* wurtzite OZn (P6₃mc), Zn vacancy (VZn), charge +1, spin 3/2, about C3v symmetry, nucleus: Zn with 4 O at 1.94 to 2.01 Å, 2.01 Å from the atom with the most spin, mean of 3 alike: HSE06 (remark: the isotropic part lacks core polarization) ⁶⁷Zn A-tensor principal value closest to zero -4.86 MHz, middle ⁶⁷Zn A-tensor principal value (ordered by magnitude) -7.09 MHz, ⁶⁷Zn A-tensor principal value (largest by magnitude) -7.22 MHz
* InGaZnO4 (P2/m), interstitial O, Ga and Zn ordered in rows, charge -1, spin 1/2, about Cs symmetry, nucleus: Zn with 5 O at 1.96 to 2.15 Å, 1.96 Å from the atom with the most spin, mean of 2 alike: HSE06 (remark: this charge is never the stable one; the state is in doubt; the isotropic part lacks core polarization) ⁶⁷Zn A-tensor principal value closest to zero -21.5 MHz, middle ⁶⁷Zn A-tensor principal value (ordered by magnitude) -23.1 MHz, ⁶⁷Zn A-tensor principal value (largest by magnitude) -23.6 MHz